DFT results

With DD-PBE0 on HSE06 geometries, we obtain for the Te_Si–Se_Si complex in diamond cubic elemental silicon (charge +1, spin 1/2, about C3v symmetry) (remark: probably depends on the cell's size; sensitive to the k-mesh) a summed spin population Σρ(Se) of 0.03 electrons, a summed spin population Σρ(Si) of 0.96 electrons and a summed spin population Σρ(Te) of 0.01 electrons.
With r2SCAN+rVV10, we obtain for the etch step (*GeH)(*Si)2Si(OH) + H2O(g) → (*GeH)(*Si)Si(OH)2 + *SiH (H2O breaking the Si-Si back bond) on Si0.5Ge0.5(100) with Si–Ge heterodimers capped by OH at Si and H at Ge, on alternate sides of the row (at a site where one Si atom starts bonded to O at 1.66, Si at 2.35, Si at 2.37, Ge at 2.47 Å, 1.22 nm² cell) (remark: one random arrangement of the alloy) a Si-O distance of the newly formed bond in the product of 1.65 Å and a Si-H distance of the newly formed bond in the product of 1.49 Å.
Calculations on Ir_Al in InAl3As4 in P-43m, cubic (an ordered alloy) with HSE06 hybrid DFT (remark: a charge may not be stable) yield a maximum stable charge state of 2 e.
Calculations on the Mg_Si–Al_Si complex in 4H-carborundum in P63mc, hexagonal (4H polytype, charge -1, spin 1, on the hexagonal site of Si and the quasi-cubic site of Si, about Cs symmetry, nucleus: C with 3 Si at 1.82 to 1.84 Å and 1 Mg at 2.08 Å, 3.4 Å from the atom with the most spin, mean of 2 alike) with DD-PBE0 on HSE06 geometries yield an isotropic HFCC for ¹³C of 5.83 MHz, a dipolar part of the ¹³C hyperfine interaction, (A∥ − A_iso)/2 of 5.45 MHz and a ∫(ρ↑ − ρ↓) dV over the atom's Voronoi cell of 0.117 electrons.
With DD-PBE0 on HSE06 geometries, we obtain for the V_O–Si_Hf complex in hafnium(IV) oxide (HfO2) in Pca21, orthorhombic (charge +1, spin 1/2, on the O site with 4 Hf at a mean 2.18 Å, about C1 symmetry) (remark: the electron may be partly the host's own) a summed spin population Σρ(Hf) of 0.68 electrons, a summed spin population Σρ(O) of 0.32 electrons and a summed spin population Σρ(Si) of 0.00 electrons.
Calculations on the product complex of the gas-phase protolysis Rh(hfac)(CO)2 + H2O2 → Rh(OOH)(CO)2 + Hhfac (singlet; Hhfac: hexafluoroacetylacetone (enol), hfac: hexafluoroacetylacetonate) with PBE0-D3(BJ)//ωB97X-D3(BJ) (remark: not checked against measurements) yield an enthalpy relative to the separated reactants at 298 K of 57.2 kJ mol⁻¹.
Calculations on the band of the antisymmetric N-C stretch of CH3 bonded to N (mixed with the rock of CH3 bonded to N; the lower in wavenumber of 2 such; one mode per cell) at the reacting site after the step O-SiMe3* + ZrCp(NMe2)3 → O-Zr(C5H5)(NMe2)2* + SiMe3(NMe2) (earlier: SiMe3(NMe2) binds at O-H and loses NMe2 as HNMe2) on α-cristobalite SiO2(101) surface with 4.9 single silanol groups per nm² (1.6 nm² cell) with rev-vdW-DF2 (remark: not checked against measurements; the product may have lower forms) yield an IR intensity per cell with the field normal to the surface of 0.0 km/mol.
With r2SCAN + T-matrix and Boltzmann transport, we obtain for C on O's site in alpha-Al2O3 in R-3c (neutral, 2 unpaired electrons, 1e20 defects/cm³) (remark: this method missed its lab check; leaves out scattering by the defect's spin or reorientation) a mean inverse phonon lifetime at 2 THz from the defect mass difference alone of 0.0015 ns⁻¹, a mean inverse phonon lifetime at 3 THz from the defect mass difference alone of 0.0073 ns⁻¹, a mean inverse phonon lifetime at 4 THz from the defect mass difference alone of 0.023 ns⁻¹, a mean inverse phonon lifetime at 6 THz from the defect mass difference alone of 0.11 ns⁻¹, a mean inverse phonon lifetime at 8 THz from the defect mass difference alone of 0.27 ns⁻¹ and a mean inverse phonon lifetime at 12 THz from the defect mass difference alone of 5.4 ns⁻¹.
Calculations on the reaction Rh(CH2CHCH2)(CO)2* → Rh(CO)2* + CH2CHCH2* on Rh(211) precovered with 7.5 O per nm² (1.07 nm² cell) with harmonic transition-state theory on RPBE//rev-vdW-DF2 (remark: the layer rearranges into a higher form than its reference, and a lower one may exist; may be too fast, as any rise to the separated fragments isn't counted) yield a log10 kf(200 °C) in s⁻¹ of 13.0, a log10 kf(300 °C) in s⁻¹ of 13.1, a log10 kf(400 °C) in s⁻¹ of 13.1 and a common logarithm of the reaction probability per surface collision from the gas phase at 300 °C, layer blocking not included of -5.3.
Calculations on oxygen interstitial close to the amorphous Hf0.5Zr0.5O2/amorphous SiO2 interface (1.2 Å into the amorphous Hf0.5Zr0.5O2 from interface 1, bonded to 3 Zr at charge +1, bonded to 3 Zr at charge -2) with TASK (remark: one site in one model; a metastable level in HSE06; includes a wider rearrangement of the stack; the defect moves or rebonds away from this site; not converged with the cell's size; the same calculation in HSE06 missed its lab check) yield an ε(0/-1) − E_VBM, a-Hf0.5Zr0.5O2 of 1.09 eV.
With HSE06 hybrid DFT, we obtain for N on O's site next to Sr on La's site in hexagonal La2O3 in P-3m1 (charge +3, spin 1/2, on the O site with 4 La at a mean 2.39 Å, about C1 symmetry, nucleus: O with 1 N at 1.35 Å, 1 Sr at 2.45 Å and 3 La at 2.52 to 3.26 Å, 1.35 Å from the atom with the most spin, mean of 2 alike) a ¹⁷O principal hyperfine coupling constant (smallest in magnitude) of 11.2 MHz, an intermediate-magnitude principal value of the ¹⁷O hyperfine tensor of 14.0 MHz, a largest-magnitude principal value of the ¹⁷O hyperfine tensor of -90.2 MHz and a core spin-polarisation contribution to A_iso(¹⁷O) of 26.8 MHz.
With r2SCAN meta-GGA, we obtain for an O atom (bonded to 1 In and 3 Zn; 3.84 Å from the defect) at interstitial H (charge -1; as a hydroxyl; nearest metals Zn at 2.4 Å, Zn at 2.5 Å, Zn at 2.7 Å, Zn at 2.8 Å and Zn at 2.8 Å) in In-Zn-O in the amorphous phase (In:Zn at. ratio 1:5) (remark: such values missed their lab check; a learned potential made the glass; it may ionize in a larger cell; metals trap two of the electrons, and in HSE06 such forms are almost never as stable as charge +1) a C_Q(¹⁷O) of 3.19 MHz and an EFG asymmetry parameter η of 0.20.
With DFT (PBEsol), we obtain for C diffusing interstitially in nickel (Ni) in Fm-3m, cubic (path: the lowest for long-range travel) an E_mig of 1.85 eV.
With RPBE at r2SCAN's lattice, we obtain for the O_N–C_N complex in zinc-blende boron nitride (charge +1, C1 but nearly Cs symmetry) an average C–B bond length (3 bonds of the defect C, 96-site supercell, single k-point) of 1.580 Å and an average O–B bond length (3 bonds of the defect O, 96-site supercell, single k-point) of 1.626 Å.
With HISS, we obtain for Rh_Hf in hafnium zirconate (HfZrO4) in Pc, monoclinic (net spin 0 μB at charge -1 and 1 μB at charge -2) (remark: the host also self-traps holes; such values missed their lab check) a vertical emission energy for radiative capture of a hole by the defect in charge state -2 of 2.53 eV and a vertical excitation energy from the VBM to the defect level, initial charge state -1 of 5.71 eV.
With rev-vdW-DF2, we obtain for SiHI2 on Si-terminated tetragonal WSi2(112) with 6.4 preadsorbed Br atoms per nm² (1.24 nm² cell) (remark: the surface itself rearranges; the layer rearranges into a higher form than its reference, and a lower one may exist; the layer has a lower arrangement that the search missed) a shortest bond from adsorbate Si to surface Si of 2.41 Å, a longest I-Si bond length in the adsorbate of 2.47 Å and a Si–H bond distance in the adsorbate of 1.50 Å.
Calculations on the band of the rock of NH2 bonded to Si (mixed with the Si-N stretch of NH2 bonded to Si; motion of the slab's own bonds; the higher in wavenumber of 2 such; 5 modes per cell) at the reacting site before the step N-MoF5* + NH3 → N-MoF4(NH2)* + HF (earlier: MoF6 binds at N-H and loses F as HF; one surface proton had also moved) on β-Si3N4(0001) with 6.0 NH2 and 6.0 NH per nm² (1.5 nm² cell) with r2SCAN+rVV10 (remark: not checked against measurements) yield an IR intensity per cell with the field normal to the surface of 39 km/mol.
With ωB97M-V/SMD//B3LYP-D4 with 12 explicit outer waters, we obtain for [CrO2(C4H5O6)(OH)] in aqueous solution (tetrahedral, singlet, ligand bound by 1 alcohol O, protonated at alcohol O and carboxyl O ×2; ligand, in any protonation state: L-tartrate) a combined IAO charge of all outer-sphere H2O molecules of 0.32 e.
Calculations on the band of the rock of CH3 bonded to N (the 3rd highest in wavenumber of 3 such; 2 modes per cell) at the reacting site after the step SiMe3(NMe2) → SiMe3* + NMe2* on bare (100) facet of MgO (1.4 nm² cell) with rev-vdW-DF2 (remark: not checked against measurements; the product may have lower forms) yield an IR intensity per cell with the field normal to the surface of 0.0 km/mol.
With rev-vdW-DF2, we obtain for the W(100) slab with a single Ir-for-W substitution at 1.5 Å depth (remark: this method missed its lab check on pure metals) a formation energy of substitutional Ir on the W site (referenced to the elemental solids) of 0.36 eV and an impurity segregation energy, E(this site) − E(same site type 4.6 Å deep) of -0.11 eV.
With LC-ωPBE-D3(BJ)/SMD//B3LYP-D4, we obtain for the aqueous cleavage of the Ge-H bond of Ge(GeH3)3-H (a cluster model of germanium) by acid hydrolysis with H3O⁺ (3 further explicit waters, etchant at 1 mol/L, direct path with no adduct) (remark: this method missed its lab check; the change with temperature is unreliable; ωB97M-V's barriers for Ge and SiGe are far above those from measured etch rates) a log₁₀(k_TST/s⁻¹) per bond (80 °C, [etchant] = 1 M) of -10.8 and a log₁₀(k_TST/s⁻¹) per bond (160 °C, [etchant] = 1 M) of -8.0.
Calculations on Pd_Ga in cubic gallium monoarsenide (in its lowest form at each charge) with DD-r2SCAN (remark: the spin is unsure) yield a lowest principal value of the force dipole tensor at defect charge q = -1, Fermi level at the top of the valence band (positive when it dilates the crystal) of -2.8 eV, a middle of the three eigenvalues of the elastic dipole P, charge state q = -1, Fermi level pinned at the VBM, P > 0 for expansion of -1.9 eV and a largest elastic dipole eigenvalue at charge -1, Fermi energy at the valence-band maximum (positive if the lattice expands) of 5.2 eV.
With transition-state theory with Eckart tunneling on PW6B95-D3(BJ)//ωB97X-D3(BJ), we obtain for the gas-phase protolysis Ta(CH3)3Cl2 + CH3C(O)OH → Ta(CH3C(O)O)(CH3)3Cl + HCl (remark: the same calculation in ωB97M-V missed its lab check on rates) a log10 of the bimolecular rate constant in cm³/(molecule·s) at 100 °C (high-pressure limit) of -15.8, a log10 of the bimolecular rate constant in cm³/(molecule·s) at 200 °C (high-pressure limit) of -15.7, a log10 of the bimolecular rate constant in cm³/(molecule·s) at 300 °C (high-pressure limit) of -15.6 and a log10 of the bimolecular rate constant in cm³/(molecule·s) at 400 °C (high-pressure limit) of -15.5.
With r2SCAN on HSE06 geometries, we obtain for the Y_Hf–Ti_Hf complex in hafnium(IV) silicate (HfSiO4) in I41/amd, tetragonal (charge 0, spin 1/2, about C1 symmetry, nucleus: Si with 4 O at 1.61 to 1.67 Å, 3.22 Å from the atom with the most spin) (remark: the isotropic part lacks core polarization) an isotropic hyperfine constant a(²⁹Si) of 16.1 MHz and an axial component b of the ²⁹Si hyperfine tensor (A∥ = a + 2b) of -0.58 MHz.